DFT results

Within RPBE on rescaled PBEsol geometries, the step along [010] on the Al-ended (100) surface of RuAl (Pm-3m) (unreconstructed, one layer high) (remark: not checked against measurements; not resolved from the numerical error) is found to have a step-step repulsion coefficient A (in an energy per length of A/w² for terraces of width w) of 182 meV Å.

The step along [001] on the (110) surface of W (Im-3m) (unreconstructed, one layer high) was studied in r2SCAN+rVV10 on rescaled PBEsol geometries (remark: not checked against measurements; not resolved from the numerical error), where its step-step repulsion coefficient A (in an energy per length of A/w² for terraces of width w) equals -381 meV Å.